Simulation summary

c-Si, arsenic–silicon defect pair (As_Si–Siᵢ) / HSE06 hybrid DFT / transition level above valence band (+3/+1): 0.15 eV / transition level below conduction band (+3/+1): 0.99 eV